formula, space group, system, functional, remark, result
amorphous SiO₂ surface bearing 4.1 OH groups per nm², -, "reaction [C2H3O2]* + Mo(PhEt)2 → [C2H3O2]Mo(PhEt)* + PhEt (Mo(PhEt)2 = bis(ethylbenzene)molybdenum) at a full inhibitor layer of acetic acid (bound by AcOH + OH* → C2H3O2* + H2O; 3.4 per nm²), less one molecule per cell,, A = 1.45 nm², P = 10 Pa", transition-state theory on r2SCAN+rVV10, "not checked against measurements; a structure isn't fully relaxed; from a constrained structure, not a true saddle; one patch of a glass that a learned potential made; the constraint may raise the top; the products lie above the transition state; the separated products may be too high; the slab has a lower form; with estimated vibrations", "log10 of the net rate per site in s⁻¹ at 150 °C, ignoring competing reactions -16.9; log10 of the net rate per site in s⁻¹ at 250 °C, ignoring competing reactions -13.4; log10 of the net rate per site in s⁻¹ at 350 °C, ignoring competing reactions -11.1"
InP (F-43m) with Te on 6.25% of the P sites (1.2×10²¹ cm⁻³), -, "periodic array of neutral dopants, at the undoped r2SCAN+rVV10 lattice, no spin-orbit coupling", TASK on r2SCAN geometries, not checked against measurements, impurity potential seen by electrons 0.81 eV from EC at a crystal momentum transfer of 1.07 Å⁻¹ (rms matrix element × V_cell) 14 eV Å³
cubic Al₂La, No. 227, La-rich by 0.2 at.%, PBEsol + transition-state theory with r2SCAN vibrations, the same calculation in r2SCAN missed its lab check on diffusion in compounds; a lower path may exist, "Ea of the formula-unit net-transport diffusivity (not tracer) at 300 °C 1.68 eV; base-10 logarithm of the diffusion coefficient for net transport of the compound as whole formula units, non-tracer, in cm²/s, at 100 °C -27.4; base-10 logarithm of the diffusion coefficient for net transport of the compound as whole formula units, non-tracer, in cm²/s, at 300 °C -19.5; base-10 logarithm of the diffusion coefficient for net transport of the compound as whole formula units, non-tracer, in cm²/s, at 400 °C -17.3"
low-density amorphous InGaZnO₄ (4.75 g/cm³), -, "O atom (neighbours Ga at 1.82 Å (which has 4 O), Zn at 1.86 Å (3 O), Zn at 1.88 Å (3 O); 3.32 Å from the defect) at an O vacancy (charge 0; the missing O was bonded to 1 In, 1 Ga and 1 Zn; nearest metals In at 1.7 Å, Ga at 1.7 Å, Zn at 2.4 Å, Ga at 3.0 Å and Zn at 3.7 Å)", HSE06 on r2SCAN geometries, such values missed their lab check; a learned potential made the glass, C_Q(¹⁷O) 5.28 MHz; electric-field-gradient (EFG) asymmetry η 0.14
CaSi, Cmcm, stoichiometric crystal, PBEsol + transition-state theory with r2SCAN vibrations, the same calculation in r2SCAN missed its lab check on diffusion in compounds; a lower path may exist, "diffusion activation energy Q in the a direction at 300 °C for net transport of entire formula units (not tracer diffusion) 2.81 eV; lg(D∥a/(cm²/s)) for net, non-tracer transport of complete formula units, T = 100 °C -38.5; lg(D∥a/(cm²/s)) for net, non-tracer transport of complete formula units, T = 300 °C -25.3; lg(D∥a/(cm²/s)) for net, non-tracer transport of complete formula units, T = 400 °C -21.6"
the gas-phase reaction ZrCl3(OEt) → ZrHCl3 + MeCHO, -, -, ωB97M-V//PBE0-D3(BJ), not checked against measurements; the saddle lies below the separated products, one-step activation enthalpy at 298 K 209.1 kJ mol⁻¹; Gibbs free energy of activation at 298 K and 1 bar (one step) 210 kJ mol⁻¹; Gibbs free energy of activation at 500 K and 1 bar (one step) 209 kJ mol⁻¹; Gibbs free energy of activation at 700 K and 1 bar (one step) 208 kJ mol⁻¹
gas-phase reaction AlH2I → AlHI + H, -, -, PBE0-D3(BJ), not checked against measurements, enthalpy of bond dissociation at 298 K 323.6 kJ mol⁻¹; reaction entropy at 298 K and 1 bar 120 J/(mol K)
tetragonal CuAl₂, No. 140, S substituting for Al in an off-center position, r²SCAN, not checked against measurements, "formation energy above that of the most favorable S site, at the Cu-rich extreme where the formation energy of a native defect falls to zero 0.00 eV; formation energy above that of the most favorable S site, at the Al-rich extreme where the formation energy of a native defect falls to zero 0.17 eV; relative formation energy of S (most stable site = 0) at chemical potentials midway between the two limits 0.00 eV"
gaseous c-C3F6O⁻, -, "doublet, rearranged, anion of: hexafluoropropylene oxide", ωB97X-D3(BJ), -, least positive fluorine partial atomic charge (Hirshfeld) -0.22 e; highest q_Hirshfeld among the F atoms -0.08 e; least positive carbon partial atomic charge (Hirshfeld) -0.03 e; highest q_Hirshfeld among the C atoms 0.18 e; net atomic charge of oxygen in the Hirshfeld scheme -0.43 e; min. Hirshfeld spin on one F atom 0.01
gaseous SnMe2(iPr), -, name: isopropyldimethyltin, binary-encounter-Bethe (BEB) theory on Hartree-Fock orbitals with an ωB97M-V threshold, not checked against measurements, total electron ionization cross section at 50 eV 17.9 Å²; total electron ionization cross section at 70 eV 18.5 Å²; total electron ionization cross section at 100 eV 17.7 Å²; total electron ionization cross section at 200 eV 13.6 Å²; total electron ionization cross section at 500 eV 7.77 Å²; total electron ionization cross section at 1000 eV 4.66 Å²
hydrogenated amorphous silicon carbide (SiC:H) with 42% H (modelled as Si40C44H60), -, "reaction Si-H + HF → Si-F + H2 of one molecule with one Si-H bond, at one 1.48 Å bond picked as typical, with the attacked Si bonded to 1 H and 3 C, and the leaving H to 1 Si", transition-state theory on r2SCAN+rVV10, not checked against measurements; the glass is a bond-switching model; may be several orders of magnitude too high; no tunnelling or back reaction, "log10 of the first-order rate constant in s⁻¹ at 25 °C for a molecule adjacent to the bond -17.5; decadic logarithm of the rate in s⁻¹, normalised per bond, with the dissolved molecules in equilibrium with 1 bar of gas at 25 °C -18.4"
orthorhombic La₃Pt₄Zn₄, No. 71, "r2SCAN-relaxed structure, a < b < c", LAK + Boltzmann transport with a constant mean free path, not checked against measurements, "orbital contribution to the transverse MR ratio (3-axis avg., B·λ = 100 T·nm) 3.0 %; orbital contribution to the transverse MR ratio (3-axis avg., B·λ = 1000 T·nm) 62 %; ordinary (orbital) longitudinal magnetoresistance averaged over three axes at a field–mean-free-path product of 100 T nm 1.6 %; ordinary (orbital) longitudinal magnetoresistance averaged over three axes at a field–mean-free-path product of 1000 T nm 23 %"
Si substituting for Ti at the (101) twin boundary in C54 TiSi2, -, "1.24 solute atoms per nm², with a the shortest axis and c the longest", LAK + Landauer transport, the same calculation in r2SCAN missed its lab check on pure metals' clean boundaries; may not be converged, segregation-induced change in GB specific resistance 0.298 fΩ m²; RA product 1.26 fΩ m²; R̄ 45.0 %; conductance per area from the Landauer formula 0.3561 ×10¹⁵ S/m²
alpha-Al2O3, R-3c, "C on Al's site next to Cl on O's site, charge +2", r²SCAN, such values missed their lab check, "initial-state chemical shift of the O 1s binding energy with respect to the defect-free host, averaged over 2 atoms located 1.2 Å from the center of the defect 3.17 eV; O 1s EB(defective) − EB(pristine) in the initial-state picture for an atom 1.6 Å from the defect centre 3.22 eV; O 1s EB(defective) − EB(pristine) in the initial-state picture for an atom 2.5 Å from the defect centre 1.00 eV; initial-state chemical shift of the O 1s binding energy with respect to the defect-free host, averaged over 2 atoms located 2.8 Å from the center of the defect 0.96 eV; initial-state chemical shift of the O 1s binding energy with respect to the defect-free host, averaged over 2 atoms located 3.1 Å from the center of the defect -0.94 eV; initial-state chemical shift of the O 1s binding energy with respect to the defect-free host, averaged over 2 atoms located 4.3 Å from the center of the defect 1.34 eV"
gaseous W(CO)(PH3)⁺, -, "sextet, cation of: carbonyl(phosphine)tungsten", ωB97M-V//ωB97X-D3(BJ), -, electronic energy difference E(quartet) − E(sextet) 0.22 eV
interstitial H near the interface of amorphous Al2O3 on bixbyite In2O3(001), -, "4.9 Å into the amorphous Al2O3 from interface 2, bonded to 1 O at charge +1, bonded to 2 Al at charge -1", HISS, one site in one model; shallow levels aren't counted, most stable charge state from the valence-band maximum to the conduction-band minimum of bixbyite In₂O₃ 1 e
c-BN, -, "point defect P_B, q = +2, defect density 1×10²⁰ cm⁻³, without phonon-carrier scattering", HSE06 (partly with r2SCAN force constants) + T-matrix and Boltzmann transport, the same calculation in r2SCAN missed its lab check on dopants that give free carriers; the defect's scattering is probably a little low, κ_lat at 300 K with the defect modeled as a pure force-constant perturbation 798 W/(m·K)
gaseous MoH(O)(SiH3O)(acac)2, -, acac: acetylacetonate, ωB97X-D3(BJ), -, total dipole moment 5.91 D
"β-Si₃N₄(0001) (6.0 NH₂/nm², 6.0 NH/nm²)", -, "N atom (bonded to 2 C and Al; accepting an H bond from N; one of 3 alike) of intact adsorbed Al(NMe2)3, adsorbate coverage of 0.67 per nm²", r2SCAN ΔSCF on r2SCAN+rVV10 geometries, "its lab check passed, but had no case like this", binding energy Eb of the nitrogen 1s level with respect to the vacuum level of the surface without adsorbates (calibrated to one measured line) 401.22 eV; N 1s core-level shift with respect to the substrate line 0.80 eV; initial-state contribution to the N 1s core-level shift relative to the substrate peak 0.09 eV; N 1s core-level shift from the substrate line (final-state part only) 0.71 eV
wurtzite AlN with Li on 12.5% of the cation sites and Hf on 25% of the cation sites, -, "stress-free, one quasi-random Al30Hf12Li6N48 cell", PBEsol, -, longitudinal wave velocity along the c axis at constant electric displacement 6.22 km/s
5-fold site on the ScF₃(100) surface, -, "reaction Sc(Me2amd)3* → Sc vacancy + Sc(Me2amd)3(g) (Me2amd = N,N'-dimethylacetamidinate) at a top Sc atom (originally bonded to 5 F), 1.62 nm² slab cell", r2SCAN+rVV10, not checked against measurements; a state may be metastable; includes a rearrangement of the surface; the vacancy's form may be peculiar to r2SCAN+rVV10, etch product desorption energy 4.55 eV
an extra In atom in amorphous Ta50Si20N30, -, "relaxed from the largest voids, mean over sites", PBEsol on r2SCAN geometries, the same calculation in r2SCAN missed its lab check; a learned potential made the glass; the glass settled further at some sites; single hops understate the barrier to diffusion, "smallest single-jump activation barrier 2.16 eV; formation energy of the saddle-point configuration of the lowest-barrier hop, with μ_In = E(bulk In) 3.74 eV"
the reaction Ru(cymene)(tmm)* → Ru(CH2C(CH)CH2)(cymene)* + H* on Ru(0001) precovered with 5.0 H per nm², -, "1.59 nm² cell, cymene: p-cymene, tmm: trimethylenemethane", r2SCAN+rVV10//rev-vdW-DF2, the same calculation in rev-vdW-DF2 missed its lab check on clean surfaces' barriers; the search may have missed a lower arrangement of the layer, forward activation barrier from the adsorbed reactant 0.78 eV
diamond cubic Si, No. 227, "point defect Cu_Si, charge 0, spin 1/2, about Cs symmetry, nucleus: Si with 4 Si at 2.34 to 2.36 Å, 2.34 Å from the atom with the most spin, mean of 2 alike", DD-PBE0 on HSE06 geometries, not the lowest state that a search found; not HSE06's ground state; may be spin-contaminated; sensitive to the k-mesh; the isotropic part lacks core polarization, Fermi-contact hyperfine coupling a for silicon-29 -8.28 MHz; anisotropic ²⁹Si hyperfine constant b (A∥ = a + 2b) -4.22 MHz
one Ti atom on substrate-free monolayer 1H-WSe₂ with an isolated O_Se point defect in the top Se sublayer, -, -, r2SCAN+rVV10, "not checked against measurements; a trap on the path costs more to leave; from below, a trap on the path costs more to leave; assumes that the spin changes freely", "permeation barrier through the sheet from the upper side, relative to the adsorption site where the atom lands 2.15 eV; out-of-plane diffusion barrier across the sheet from the bottom side, from the landing site 0.93 eV"
fcc Cu(111) / Ti-terminated Mn5Si3-type Ti5Si3(10-10) junction, -, "layers listed bottom to top, 20:3 commensurate supercell, up to 1.8% strain, close-packed directions misaligned by 3° between successive crystals", PBEsol + Landauer transport, the same calculation in r2SCAN missed its lab check on sharp joins of pure metals; an idealized interface; its magnetic state is unsure, RA product 3.10 fΩ m²; R̄ (incident from bottom Cu) 82.7 %; average reflection probability of electrons arriving from the overlying Ti₅Si₃ 36.5 %; conductance per area from the Landauer formula 0.1922 ×10¹⁵ S/m²
"In-Ga-Zn oxide (amorphous, 3:1:1 metal atomic ratio)", -, "In atom (bonded to 5 O at 2.12 to 2.17 Å), no defects, quench #3", LAK on r2SCAN geometries, "such values missed their lab check, which had only other elements; a learned potential made the glass", ¹¹⁵In nuclear quadrupole coupling constant (C_Q) 222 MHz
baddeleyite (ZrO₂), -, "point defect Tc_Zr, lowest formation energy configuration for each q", HSE06, not checked against measurements, "relaxation volume for q = +1, EF at the VBM -6.2 Å3; defect relaxation volume in charge state +1 at EF = E_CBM -6.8 Å3"
outward diffusive transport of carbon at the stepped (211)-oriented Ir surface, -, "1.4 at./nm² of C, subsurface-to-surface migration between the most stable sites, starting depth up to 2.15 Å", rev-vdW-DF2, -, overall activation barrier Ea (not ZPE-corrected) 0.05 eV; ΔZPE‡ -0.02 eV; pre-exponential factor k0 of the rate coefficient at 300 °C 6.3e+12 s⁻¹
A15 Mo3Al, Pm-3n, -, RPBE, not checked against measurements, ρ₀λ product (constant mean free path approximation) 14.6 ×10⁻¹⁶ Ω m²
the reaction Rh(cod)(Cp)* → Rh(Cp)* + cod* on Rh(111) precovered with 5.7 NH per nm², -, "1.57 nm² cell, cod: 1,5-cyclooctadiene", optB88-vdW//rev-vdW-DF2, the same calculation in rev-vdW-DF2 missed its lab check on clean surfaces' barriers; DFT didn't follow the whole path; it binds differently on the clean surface; the clean surface's value is doubtful, "TS energy shift, covered minus clean surface, gas-referenced 0.87 eV"
intermediate in the aqueous oxidation of the Si-Ge bond of SiH3-GeH3 (a cluster model of SiGe) by HO2⁻, -, "3 further explicit waters, etchant at 1 mol/L, multistep oxidation; at this point: adduct", B3LYP-D4/C-PCM, -, interatomic distance r(Si-Ge) for the bond to the departing group 2.565 Å; Si-O bond length (entering group) 1.858 Å; angle between the newly bound group and the leaving group at the reaction center 174 deg